* MgHf4N5 (I4/m): r2SCAN V/N 11.3 A^3/atom